{"formula": "ordered W₀.₅Mo₀.₅PI", "sg": "P6̄m2, #187", "xc": "rev-vdW-DF2", "density of electronic states g(E) within roughly 0.2 eV on either side of the Fermi level [states/eV per atom]": 0.793}
{"formula": "Cu15Al4", "sg": "P4/mmm", "case": "-3% biaxial strain in the (001) plane", "xc": "r2SCAN", "remark": "doubtful", "energy relative to the unstrained structure [meV/atom]": 12.13}
{"formula": "HfTi₂N₃", "sg": "P3̄m1, #164", "xc": "PBEsol", "remark": "doubtful: it includes the strain energy of another functional's geometry", "E_f [eV per atom]": -1.93}
{"formula": "Bi₂AlFeO₆", "sg": "R3, #146", "xc": "WC", "remark": "not the ground state; without LO-TO splitting", "highest-frequency Γ mode without LO–TO splitting [1/cm]": 679}
{"formula": "ZrHfSi4", "sg": "F222", "xc": "revPBE", "calculated band gap [eV]": 0.00}
{"formula": "Li2MgZrO4", "sg": "I-4m2", "case": "+0.8% uniaxial strain along [001]", "xc": "r2SCAN", "lattice parameter along the a axis [Å]": 4.203, "lattice parameter c [Å]": 9.026, "crystallographic density D_x [g/cm³]": 4.028, "mean NN distance [Å]": 2.095, "shortest Li–neighbor distance in the first coordination shell [Å]": 2.106, "longest center-to-vertex distance in the Li coordination polyhedron [Å]": 2.388}
{"formula": "Ti₃N₂O₃", "sg": "Cmc2₁, #36", "case": "+1.6% isotropic strain within the (001) plane", "xc": "PBE", "lattice parameter along the a axis [Å]": 3.817, "b-axis length [Å]": 10.08, "lattice parameter c [Å]": 9.929, "crystallographic density D_x [g/cm³]": 3.819, "mean NN distance [Å]": 1.941, "shortest O–neighbor distance in the first coordination shell [Å]": 1.935}
{"formula": "trigonal Se", "case": "+2.4% isotropic strain within the (0001) plane", "xc": "PBE+D3(BJ)", "lattice parameter along the a axis [Å]": 4.157, "lattice parameter c [Å]": 5.072, "crystallographic density D_x [g/cm³]": 5.184, "mean NN distance [Å]": 2.433, "shortest Se–neighbor distance in the first coordination shell [Å]": 2.433, "longest center-to-vertex distance in the Se coordination polyhedron [Å]": 2.433, "expt.": "unstrained Se (grey hexagonal, P3121): a = 4.366, c = 4.959 Å; unstrained Se (metallic, P3121): density 4.79 g/cm³ (298 K)"}
{"formula": "Nb₄TiCN₄", "sg": "R3m, #160", "xc": "r2SCAN", "density of electronic states g(E) within roughly 0.2 eV on either side of the Fermi level [states/eV per atom]": 0.423}
{"formula": "Sr₃V₂TlO₈", "sg": "Aem2, #39", "xc": "r2SCAN", "net magnetic moment μ [μB/atom]": 0.02}
{"formula": "BiYO₂Te", "sg": "I4mm, #107", "xc": "SevenNet-l3i5 (machine-learned potential)", "cell volume per atom [Å^3/atom]": 20.5}
{"formula": "ordered ScIn₀.₅Ga₀.₅O₃", "sg": "R3, #146", "case": "+1% isotropic strain within the (0001) plane", "xc": "PBEsol", "energy relative to the unstrained structure [meV/atom]": 2.282, "average in-plane normal stress (+ tensile, − compressive) [GPa]": 3.443}
{"formula": "GeBi₂SeTe₃", "sg": "Imm2, #44", "xc": "PET-OMAD-S (machine-learned potential)", "lowest Γ-point phonon frequency excluding acoustic modes (imaginary reported as negative) [1/cm]": -106.3}
{"formula": "ordered Hg₀.₂₅Zn₀.₇₅S₀.₅Se₀.₅", "sg": "Cm, #8", "case": "uniaxial [100] strain of -1.5%", "xc": "MACE-MPA-0 (machine-learned potential)", "cell volume per atom [Å^3/atom]": 23.4}
{"formula": "TaNbC2", "sg": "P-6m2", "case": "+1.6% biaxial strain in the (0001) plane", "xc": "LDA", "density of electronic states g(E) within roughly 0.2 eV on either side of the Fermi level [states/eV per atom]": 0.428, "average v_F [10⁵ m/s]": 6.341, "energy relative to the unstrained structure [meV/atom]": 11.86, "average in-plane normal stress (+ tensile, − compressive) [GPa]": 8.975}
{"formula": "Ge5Si", "sg": "P3m1", "case": "-2% biaxial strain in the (0001) plane", "xc": "GFN1-xTB (tight binding)", "energy relative to the unstrained structure [meV/atom]": 9.235, "average in-plane normal stress (+ tensile, − compressive) [GPa]": -3.139}
{"formula": "Ta₂VMn", "sg": "P2/m, #10", "case": "-1% isotropic strain within the (001) plane", "xc": "SCAN", "density of electronic states g(E) within roughly 0.2 eV on either side of the Fermi level [states/eV per atom]": 0.935, "average v_F [10⁵ m/s]": 3.878}
{"formula": "ordered Hf₀.₅Zr₀.₅", "sg": "P6̄m2, #187", "xc": "PBEsol", "density of electronic states g(E) within roughly 0.2 eV on either side of the Fermi level [states/eV per atom]": 0.907}
{"formula": "B4 MgO", "xc": "PBEsol", "elastic stiffness constant C33 [GPa]": 105.1, "elastic stiffness constant C44 [GPa]": 61.56, "ν_H": 0.339, "longitudinal wave speed c_L in a polycrystal [km/s]": 7.716, "aggregate shear-wave velocity V_S [km/s]": 3.812, "θ_D from elastic constants [K]": 559.1, "expt.": "MgO (Fm-3m): transverse speed of sound 6.03 km/s; MgO (cubic, Fm-3m): Debye temperature 950 K (single crystal); MgO (phase not stated): Poisson's ratio 0.18 (zero pressure); MgO (rock salt, Fm-3m): longitudinal speed of sound 9.696 km/s (293 K, Hill average of single-crystal constants, resonance)"}
{"formula": "VMn₂As₁₂", "sg": "C2/c, #15", "xc": "PBE", "E_f [eV per atom]": -0.11}
{"formula": "NbMoTe₄", "sg": "P2₁/m, #11", "xc": "rVV10", "density of electronic states g(E) within roughly 0.4 eV on either side of the Fermi level [states/eV per atom]": 0.515}
{"formula": "B₂Nb₂SO₇", "sg": "Cm, #8", "xc": "PBEsol", "cell volume per atom [Å^3/atom]": 10.0}
{"formula": "PbGeO2Te", "sg": "I4mm", "xc": "MACE-MPA-0 (machine-learned potential)", "cell volume per atom [Å^3/atom]": 19.3}
{"formula": "Al₂Ni", "sg": "P3̄m1, #164", "xc": "WC", "density of electronic states g(E) within roughly 0.2 eV on either side of the Fermi level [states/eV per atom]": 0.384, "average v_F [10⁵ m/s]": 6.300}